First-principles data

Calculations on BaCa<sub>3</sub>Zn<sub>4</sub>Ge<sub>4</sub> (C2/m) with r2SCAN yield an electronic density of states near the Fermi level (within about 0.4 eV) of 0.196 states/eV per atom, a Γ-point frequency of the computational cell's topmost phonon branch of 235.9 1/cm and a formation energy referenced to the P63/mmc phases of BaZnGe and CaZnGe of 18.54 meV/atom. With WC, we obtain for NbPd<sub>2</sub> (Fmmm) an electronic density of states near the Fermi level (within about 0.4 eV) of 0.697 states/eV per atom. Calculations on SrNiSiGe2 (Fmm2) with LDA yield an electronic density of states near the Fermi level (within about 0.4 eV) of 0.348 states/eV per atom. Calculations on CGe<sub>8</sub>Si<sub>3</sub> (P3m1) with GFN1-xTB (tight binding) yield an electronic density of states near the Fermi level (within about 0.4 eV) of 0.119 states/eV per atom. With rVV10, we obtain for TaSn<sub>3</sub>S<sub>5</sub>Se<sub>3</sub> (Pm) an electronic density of states near the Fermi level (within about 0.4 eV) of 0.204 states/eV per atom, a G<sub>VRH</sub> of 17.77 GPa, an E<sub>Hill</sub> of 45.19 GPa and a Poisson's ratio from the Hill-averaged bulk and shear moduli of 0.271. With r²SCAN-L, we obtain for HfNiSi<sub>4</sub> (C2/m) an electronic density of states near the Fermi level (within about 0.4 eV) of 0.366 states/eV per atom. Calculations on BaSr2ZrAl2O9 (P-3m1) (-1% biaxial strain in the (0001) plane) with PBEsol yield an electronic density of states near the Fermi level (within about 0.4 eV) of 0.627 states/eV per atom, a strain energy per atom of 2.242 meV/atom and a mean biaxial stress (tension positive) of -2.938 GPa. Calculations on TaPt<sub>2</sub>S<sub>3</sub>Te<sub>2</sub>Se (Cm) with HISS yield an electronic density of states near the Fermi level (within about 0.4 eV) of 0.299 states/eV per atom. Calculations on Ca<sub>3</sub>W<sub>2</sub>N<sub>6</sub> (I4/mmm) with PBEsol yield an electronic density of states near the Fermi level (within about 0.4 eV) of 0.094 states/eV per atom, a G<sub>VRH</sub> of 70.64 GPa, an E<sub>Hill</sub> of 183.2 GPa, a stiffness matrix element C11 of 272.7 GPa, a stiffness matrix element C12 of 150.5 GPa and a stiffness matrix element C13 of 82.15 GPa. Calculations on Hf<sub>3</sub>InN (Cmcm) with HSE06 yield an electronic density of states near the Fermi level (within about 0.4 eV) of 0.370 states/eV per atom. Calculations on FeRuSi2 (P4/mmm) with SOGGA11 (remark: doubtful: the average over energy may be far from the value at the Fermi level itself, and can even change the other way) yield an electronic density of states near the Fermi level (within about 0.4 eV) of 0.334 states/eV per atom. Calculations on BaCa<sub>2</sub>LaNi (P4/mmm) with OFR2 yield an electronic density of states near the Fermi level (within about 0.4 eV) of 0.948 states/eV per atom.